Simulation summary

crystal, symmetry, case, method, remark, result
AuBrRb2, Cmcm, -, PBEsol, -, bulk elastic modulus 13 GPa
S5SeZr3, R3, -1% biaxial strain parallel to (0001), HSE06+D3, -, volume 23.3 Å3/atom
CdHgMgTe3, Imm2, -, r2SCAN+rVV10, doubtful: it includes the strain energy of another functional's geometry, E_form -0.56 eV atom⁻¹
H2K2Pd, I4/mmm, -, HSE06, -, calculated VBM–CBM gap 1.49 eV